Calculated properties

Calculations on HfPd6Pt in P4/mmm with DFT-r2SCAN yield an unscreened Drude plasma energy of 4.16 eV, a minimum unscreened ħω_p over polarizations of 3.90 eV, a lowest plasmon energy of 9.07 eV, a solar-weighted absorptance of an optically thick sample of 39 %, a VLT (10 nm film) of 16 % and a spectral extent of optical hyperbolicity of 0.00 eV. With DFT-r2SCAN, we obtain for Ca4Mg3H14 in P-62m an atomic volume of 10.9 Å³ per atom.